galena (lead(II) sulfide) (Fm-3m, no. 225)
functional: GGA-PBEsol
remark: doubtful
mean lattice thermal conductivity at 300 K: 1.994 W/(m K)
mean lattice thermal conductivity at 300 K with a single isotope of each element: 1.996 W/(m K)
experimental value: thermal conductivity = 2.3 W/(m K) (300 K)

zinc-blende ZnSe, at 1.5 GPa
functional: PET-OMat-S (machine-learned potential)
mean lattice thermal conductivity at 300 K: 18.11 W/(m K)
mean lattice thermal conductivity at 300 K with a single isotope of each element: 19.06 W/(m K)
experimental value: ZnSe (F-43m) at ambient pressure: thermal conductivity = 18 W/(m K) (polycrystal, CVD)

tetragonal Al2GaP3 (I-4m2, no. 119), +1.6% strain applied along the [001] axis
functional: PET-OMat-S (machine-learned potential)
mean lattice thermal conductivity at 300 K: 39.69 W/(m K)
lattice thermal conductivity across the c axis at 300 K: 44.73 W/(m K)
mean lattice thermal conductivity at 300 K with a single isotope of each element: 40.55 W/(m K)

tetragonal BaO2 (I4/mmm), at 10 GPa
functional: PET-OMat-S+D3(BJ) (machine-learned potential)
mean lattice thermal conductivity at 300 K: 10.88 W/(m K)
lattice thermal conductivity across the c axis at 300 K: 11.67 W/(m K)
lattice thermal conductivity along the c axis at 300 K: 9.313 W/(m K)
mean lattice thermal conductivity at 300 K with a single isotope of each element: 10.95 W/(m K)